First-principles data

Crystal; Space group; System; Functional; Remark; Result; expt.
L12 AuPd3; Pm-3m; -; HISS; without LO-TO splitting; maximum zone-center phonon frequency (no LO-TO splitting) 202 cm-1; -
NbRh3Cd2; P4/mmm; -; PBEsol; without LO-TO splitting; maximum zone-center phonon frequency (no LO-TO splitting) 215 cm-1; -
B19 WIr; -; (100)-plane biaxial strain: -0.75%; PBEsol; -; "density of electronic states g(E) within roughly 0.2 eV on either side of the Fermi level 0.594 states/eV per atom; mean Fermi velocity ⟨vF⟩ 6.033 10⁵ m/s; ΔE vs. the undeformed cell 3.721 meV/atom; average in-plane normal stress (+ tensile, − compressive) -5.714 GPa"; -
TaAsSe; Pbcm; -; PBEsol; without LO-TO splitting; maximum zone-center phonon frequency (no LO-TO splitting) 304 cm-1; -
ordered Mg0.5Zn0.5O; Pmmn; (100)-plane biaxial strain: +3%; optB88-vdW; -; "ΔE vs. the undeformed cell 18.52 meV/atom; average in-plane normal stress (+ tensile, − compressive) 9.531 GPa"; -
LuCuO2; P63/mmc; -; PBEsol; -; optical anisotropy Δn (ne − no) -0.155; -
AuInS2; R-3m; -; DD-r2SCANH; -; calculated lowest direct band-gap energy E_dir 2.266 eV; -
Hf2Ti2Ru; R-3m; -; MACE-MPA-0 (machine-learned potential); -; wavenumber of the lowest-lying optical phonon at the Brillouin zone centre (negative if imaginary) 87.95 cm-1; -
HfMoS4; R3m; -; rVV10; -; bulk elastic modulus 50 GPa; -
TaIrGe; P-6m2; on the lattice of HfIrGe; rSCAN; -; "density of electronic states g(E) within roughly 0.2 eV on either side of the Fermi level 0.245 states/eV per atom; mean Fermi velocity ⟨vF⟩ 4.078 10⁵ m/s"; -
SrCa2Ni3Si6; C2/m; -; MACE-MPA-0 (machine-learned potential); -; bulk elastic modulus 89 GPa; -
Ca2AuSn; P4/mmm; -; HISS; -; density of electronic states g(E) within roughly 0.2 eV on either side of the Fermi level 0.368 states/eV per atom; -
LaYV2O8; I-4m2; at 3 GPa; r2SCAN+SOC; -; volume 13.9 Å³/atom; -
SrNb2Se6; C2/m; -; PBEsol; -; volume 28.4 Å³/atom; -
10H-SiC; P3m1; at 16 GPa; r2SCAN; -; calculated lowest direct band-gap energy E_dir 3.554 eV; SiC (cubic, F-43m) at ambient pressure: smallest direct gap 6.0 eV (300 K)
Sc3Al2AgSe8; R3m; -; HSE06; -; "max. Γ phonon freq. (computed cell) 339.5 cm-1; alloy formation enthalpy from the F-43m parent compounds Sc5AgSe8 and Al5AgSe8 -1.028 meV/atom"; -